| crystal | symmetry | theory | computed E_gap [eV] |
|---|---|---|---|
| Sc2Cd6SnC | R3m | DFT (PBEsol) | 0.00 |
| BaAuH | R-3m, no. 166 | r2SCAN meta-GGA | 0.00 |
| Li2CaSi3 | P2/c, no. 13 | r2SCAN meta-GGA | 0.00 |
| CuScTe2 | P63mc | HSE06 hybrid DFT | 0.88 |
| Cs2YInCl6 | Fm-3m | HSE06 hybrid DFT | 3.96 |
| K2GeSiSe4 | I-42m, no. 121 | HSE06 hybrid DFT | 2.00 |
| Cd3I4Br2 | Pmmn, no. 59 | r2SCAN+rVV10 | 2.53 |
| LiSr4B3N6 | Im-3m | HSE06 hybrid DFT | 3.21 |